| compound | case | functional | remark | d(Nb–O) between the attacked and leaving atoms [Å] | interatomic distance from the attacked Nb center to the F of the reacting molecule [Å] | distance between the F of the molecule and the transferred H [Å] | distance between the leaving-group oxygen and the transferring hydrogen [Å] |
|---|---|---|---|---|---|---|---|
| a-Nb2O5 | reaction Nb-O + HF → Nb-F + H-O of one molecule with one Nb-O bond, at one 1.83 Å bond picked as typical, with the attacked Nb bonded to 5 O, and the leaving O to 2 Nb at an angle of 136° to the bond, with the molecule beside it, before it reacts | r²SCAN+rVV10 | a learned potential made the glass | 1.83 | 4.32 | 0.96 | 3.98 |